Simulation summary

Formula	Space group	Case	Theory	Remark	Result
Br-atom loss on electron ionization of gaseous CCl2BrI (products: CCl2I⁺ + Br + 2 e⁻)	-	-	PBE0-D3(BJ)//ωB97X-D3(BJ)	-	thermochemical threshold energy at 0 K 9.95 eV
atomic Cl adsorbed on Al-terminated γ-TiAl(110)	-	-	RPBE//rev-vdW-DF2	the same calculation in rev-vdW-DF2 missed its lab check on binding energies	harmonic free energy of adsorption at 10 Pa (200 °C) -2.27 eV; harmonic free energy of adsorption at 10 Pa (300 °C) -2.07 eV; harmonic free energy of adsorption at 10 Pa (400 °C) -1.87 eV
a rearranged form of amorphous SiO2 with free OH, after adsorbing 4.1 HF per nm²	-	1.45 nm² cell	r2SCAN+rVV10	a rebuilt layer, which a real surface needn't reach; from a provisional projection; one patch of a glass that a learned potential made	mean F-Si ICOHP (added F bonded to 1 Si) -8.94 eV; mean F-Si bond order ICOBI (added F bonded to 1 Si) 0.66
Te-doped Si (Fd-3m, 3.9×10²⁰ cm⁻³, 0.781 at.% substitutional Te)	-	periodic dopants in charge state q = 0, undoped lattice parameters from r2SCAN, w/o SOC	TASK on r2SCAN geometries	not checked against measurements	shift of the valence band edge on doping (aligned at the host's cores) -0.044 eV; spectral weight kept by the valence band edge 99 %; share of the valence band edge on Te 1.2 %; shift of the conduction band edge on doping (aligned at the host's cores) -0.142 eV; spectral weight kept by the conduction band edge 77 %; share of the conduction band edge on Te 8.3 %
Si dangling bond (Si_3≡Si•) with added F near the HfO2/Si(001) interface	-	0.6 Å deep in Si, interface 1, top HfO2/Si(001) interface	HSE06 hybrid DFT	one site in one model; shallow levels aren't counted; a lower structure may be missing	stable charge across the gap of Si 0.00 e
second transition state in the aqueous cleavage of the Si-H bond of SiH(SiH3)2-H (a cluster model of silicon) by HF2⁻	-	4 further explicit waters, etchant at 1 mol/L, associative path; at this point: Si-H breaks and H transfer	B3LYP-D4/C-PCM	-	Si-H distance (bond to the leaving group) 1.892 Å; magnitude of the imaginary frequency 448 cm-1
single Ru atom on a free-standing 1H-MoS2 sheet one layer thick, with one S vacancy on its upper face, stretched 2% biaxially	-	-	HSE06+rVV10 on r2SCAN+rVV10 geometries	not checked against measurements; from below, a trap on the path costs more to leave; assumes that the spin changes freely	barrier to pass through the sheet from where it lands (from above) 3.20 eV; barrier to pass through the sheet from where it lands (from below) 1.13 eV
a-HfO2 with OH coverage of 6.7 nm⁻²	-	surface O atom (bonded to H and Hf, and to Al of the adsorbate; donating an H bond to O; 0.1 Å below the adsorbate-free surface's top heavy atom) beside intact adsorbed AlMe3, θ = 0.84 nm⁻²	r2SCAN+rVV10	one small patch, and a learned potential made the glass; a bond of the surface opens	bond length O-H 1.01 Å; bond length O-Hf 2.07 Å; bond length O-Al (to the adsorbate) 1.81 Å; hydrogen-bond length from H to its acceptor (donated to O) 1.54 Å
organosilica glass (SiCOH) with Si:CH3 = 3:1 (model composition Si30C10O55H30)	-	reaction Si-O + H2 → Si-H + H-O of one molecule with one Si-O bond, for the bond with the lowest-energy transition state found	r2SCAN on r2SCAN+rVV10 geometries	barely checked against measurements; the glass is a bond-switching model; probably about 0.2 eV too low, to judge by coupled cluster on molecules	activation barrier (from the molecule's lowest state beside the bond) 2.22 eV
slab model of the orthorhombic Pbcn Hf0.5Zr0.5O2 (010) surface (free-standing, 8 cation layers)	-	indices based on a 4.9 × 5.7 × 5.2 Å unit cell, layered Hf/Zr ordering, bare surfaces	r2SCAN+rVV10	not checked against measurements	spacing between cation layers 1 and 2 (counted from the face with the higher vacuum level) 2.796 Å; spacing between cation layers 2 and 3 (counted from the face with the higher vacuum level) 2.836 Å; spacing between cation layers 3 and 4 (counted from the face with the higher vacuum level) 2.842 Å; spacing between cation layers 4 and 5 (counted from the face with the higher vacuum level) 2.844 Å; spacing between cation layers 5 and 6 (counted from the face with the higher vacuum level) 2.840 Å; spacing between cation layers 6 and 7 (counted from the face with the higher vacuum level) 2.830 Å
Rh(Me-amd)(CO)2/CH3CH2I/H2 thermal ALD process for Rh on Rh(111)	-	doses: 10 Pa for 2 s then 100 Pa for 10 s then 100 Pa for 10 s, with 5 s purges, Me-amd: N,N'-dimethylacetamidinate	a mean-field microkinetic model on r2SCAN+rVV10//rev-vdW-DF2 (worse than guessing on published processes)	this model missed its lab check; the model has no sink for the precursor's carbon, so any that stays limits growth; the slab's lower magnetic state isn't used; unlimited, CVD-like growth from an endless supply of gas, with solid C favoured	net Rh growth per cycle (400 °C) 12 atoms/nm²
one Mo atom coadsorbed with 0.25 monolayer of N on Ru(0001)	-	-	r2SCAN+rVV10	this method missed its lab check on metal adatoms; the slab's magnetism may be an artefact; the added element's arrangement is assumed	adsorption energy from the free atom (negative if bound) -4.452 eV
NH2/NH-terminated amorphous Si3N4 (4.3 NH2/nm², 4.3 NH/nm²)	-	reaction N-[C2H6ClSi]* + Ru(EtCp)2 → N-Ru(EtCp)* + [C2H6ClSi]EtCp (Ru(EtCp)2 = bis(ethylcyclopentadienyl)ruthenium) at a full inhibitor layer of dichlorodimethylsilane (bound by SiMe2Cl2 + H* → SiC2H6Cl* + HCl; 2.6 per nm²), lateral cell area 1.16 nm², under 10 Pa of gas	transition-state theory on optB88-vdW//r2SCAN+rVV10	not checked against measurements; from a constrained structure, not a true saddle; its edge-sharing tetrahedra may be unusually reactive; one patch of a glass that a learned potential made; the final products' energy is unknown; the slab has a lower form; with estimated vibrations	log10 of the net rate per site in s⁻¹, ignoring competing reactions (150 °C) -62.7; log10 of the net rate per site in s⁻¹, ignoring competing reactions (250 °C) -51.0; log10 of the net rate per site in s⁻¹, ignoring competing reactions (350 °C) -43.0
subsurface H migration toward the (111) surface of Pd	-	1.7 H atoms/nm², from the lowest-energy site at a depth of 2.15–4.3 Å to the lowest-energy site within 2.15 Å below the surface	BEEF-vdW on rescaled rev-vdW-DF2 geometries	-	overall barrier (without zero-point energy) 0.13 eV
MoI3/Mo(111) adsorption system	-	-	rev-vdW-DF2	this method missed its lab check	adsorption energy (negative if bound) -8.55 eV; formation energy (against Mo(s), HI(g) and H2(g)) -7.67 eV
gas-phase reaction Ru(CO)4(PH3) → Ru(CO)3(PH3) + CO	-	-	ωB97M-V//PBE0-D3(BJ)	this method missed its lab check	bond dissociation enthalpy at 298 K 129.7 kJ/mol; Gibbs energy of reaction at 298 K and 1 bar 85 kJ/mol; Gibbs energy of reaction at 500 K and 1 bar 53 kJ/mol; Gibbs energy of reaction at 700 K and 1 bar 21 kJ/mol
gas-phase proton-transfer reaction IrF6 + N2H4 → Ir(NH2NH)F5 + HF	-	-	r2SCAN-D4//ωB97X-D3(BJ)	the same calculation in ωB97M-V missed its lab check on transition metals' reaction enthalpies; spin-contaminated; strong spin-orbit coupling is left out	reaction enthalpy at 298 K -186.8 kJ/mol
OH⁻-mediated Ge–Sn bond scission in the GeSn model cluster GeF3-SnH3 in water	-	associative pathway, 3 additional explicit waters, etchant concentration 1 mol/L	PBE0-D3(BJ)/SMD//B3LYP-D4	this method missed its lab check	Gibbs energy barrier at 25 °C (largest rise from the reactants or any minimum reached first) 100.3 kJ/mol; log10 of the Eyring rate per bond in s⁻¹ (25 °C, 1 mol/L of etchant) -4.8
4H-SiC (P63mc) with Sb on 1.56% of the Si sites (7.6×10²⁰ cm⁻³)	-	periodic array of neutral dopants, site beside 4 C (hexagonal), at the undoped r2SCAN lattice, site symmetry 3m, no spin-orbit coupling	LAK on r2SCAN geometries	not checked against measurements; another form is close in energy, and other methods may prefer it	shift of the valence band edge on doping (aligned at the host's cores) -0.028 eV; spectral weight kept by the valence band edge 99 %; share of the valence band edge on Sb 0.5 %; shift of the conduction band edge on doping (aligned at the host's cores) -0.074 eV; spectral weight kept by the conduction band edge 96 %; share of the conduction band edge on Sb 6.5 %
gaseous MoO(NH2NH)Cl3	-	-	ωB97X-D3(BJ)	-	dipole moment 7.60 D
additional O atom in a-Ta50C25N25	-	averaged over cells, excluding ZPE	r2SCAN meta-GGA	not checked against measurements; a saddle's energy may be too low, if the glass itself settled; for H in metallic glasses such barriers are mostly above the measured ones; a learned potential made the glass	activation energy of permeation (per atom, from triplet O2 gas) -1.44 eV
amorphous InGaZnO4	-	O atom (bonded to 2 In, 1 Ga and 1 Zn; to 2 In and 1 Ga without the defect; 2.56 Å from the defect) at interstitial H (charge -1; as H on metal; nearest metals Ga at 1.6 Å, Ga at 2.1 Å, Zn at 3.3 Å, In at 3.3 Å and Ga at 3.3 Å)	LAK on r2SCAN geometries	such values missed their lab check; a learned potential made the glass; usually not the lowest form at this charge	quadrupole coupling C_Q of ¹⁷O 4.04 MHz
Ge-I	-	vacancy paired with the fluorine interstitial, at the measured lattice, charge -2, spin 1/2, about C1 symmetry, nucleus: Ge with 4 Ge at 2.45 to 2.46 Å, 2.46 Å from the atom with the most spin	r2SCAN on HSE06 geometries	probably depends on the cell's size; sensitive to the k-mesh; the isotropic part lacks core polarization	isotropic ⁷³Ge hyperfine coupling a -12.0 MHz; axial ⁷³Ge hyperfine coupling b (A∥ = a + 2b) -1.82 MHz
bixbyite In2O3	Ia-3	Ni on In's site, charge -1, spin 1, on the In site with 6 O at a mean 2.18 Å, about S6 symmetry, nucleus: Ni with 6 O at 2.15 Å, part of the defect and with the most spin	HSE06 hybrid DFT	transition-metal guests' couplings missed their lab check; the orbital term is left out, and may be large	axial ⁶¹Ni hyperfine coupling b (A∥ = a + 2b) 6.83 MHz
RuBr2⁻ + Cl dissociation channel of electron attachment to an isolated RuClBr2 molecule	-	-	B2GP-PLYP-D3(BJ)//ωB97X-D3(BJ)	not checked against measurements	thermochemical threshold energy at 0 K -0.23 eV
amorphous In-Ga-Zn oxide (In:Ga:Zn = 1:1:2)	-	O atom (bonded to 4 Zn; 2.49 Å from the defect) at an O vacancy holding two H (charge +2; as one H on metal and a hydroxyl; the missing O was bonded to 1 In and 3 Zn; nearest metals Zn at 2.0 Å, Zn at 2.0 Å, In at 2.1 Å, Zn at 2.4 Å and Zn at 3.6 Å)	LAK on r2SCAN geometries	such values missed their lab check; a learned potential made the glass	quadrupole coupling C_Q of ¹⁷O 1.60 MHz
gaseous Hf(NMe2)2(OEt)	-	name: bis(dimethylamido)(ethoxo)hafnium	r2SCAN-D4//ωB97X-D3(BJ)	not checked against measurements	vertical ionization energy 5.75 eV; adiabatic ionization energy 5.43 eV; vertical electron affinity 0.06 eV; adiabatic electron affinity 0.09 eV; anion vertical detachment energy 0.25 eV
bare InP(110)	-	C atom (bonded to 3 H and C) of intact adsorbed acetic acid, coverage 0.68 per nm²	r2SCAN ΔSCF on r2SCAN+rVV10 geometries	not checked against measurements	core-level C 1s binding-energy shift (relative to C bonded to 3 H and C in gaseous AcOH) -0.79 eV; initial-state part of the C 1s shift (relative to C bonded to 3 H and C in gaseous AcOH) 0.79 eV; final-state (screening) part of the C 1s shift (relative to C bonded to 3 H and C in gaseous AcOH) -1.58 eV
polar orthorhombic (Pca21) HfO2 with Sr on 3.12% of the cation sites and compensating vacancies on 1.56% of the O sites	-	(001) film at -3% biaxial strain, one quasi-random Hf31SrO63 cell	r2SCAN+rVV10	-	mean Bader charge of Sr 1.58 e; mean Bader charge of Hf 2.71 e; mean Bader charge of O -1.36 e
the reaction Mo(OH)N* + H* → MoN* + H2O* on Mo/N-terminated β-Mo2N(001)	-	-	optB88-vdW//rev-vdW-DF2	the same calculation in rev-vdW-DF2 missed its lab check; the program warned about an electronic state; the saddle is only one stage's, and another may be higher; DFT didn't follow the whole path	activation barrier from the separately adsorbed reactants 2.21 eV
oxygen interstitial (O_i) in a-In-Ga-Zn-O with In:Ga:Zn = 2:1:3	-	site-averaged	HISS	a learned potential made the glass; not checked against measurements, and a related check on crystals missed	transition level below conduction band (0/-2) 1.14 eV; transition level above valence band (0/-2) 1.95 eV
polar orthorhombic (Pca21) Hf0.5Zr0.5O2 with Ce on 18.8% of the cation sites	-	stress-free, one SQS (Hf13Zr13Ce6O64), homogeneous switching, polar layers become spacers and spacers become polar	DFT-LDA	the same calculation in r2SCAN+rVV10 missed its lab check; real films switch at far lower fields	intrinsic coercive field from the path's steepest slope (forward) 5.4 MV/cm; intrinsic coercive field from the path's steepest slope (backward) 5.2 MV/cm